DFT results

## carbon incorporated at one Al lattice site 2.9 Å beneath the NiAl(100) surface (Al-terminated)
rev-vdW-DF2 results
remark: this method missed its lab check on pure metals; metastable, as a structure with a displaced host atom lies lower; reference state: a host atom moved far off its site; reference state: metastable, as a structure with a displaced host atom lies lower
segregation energy (from the like site 5.7 Å deep, negative if this site is favored): -0.38 eV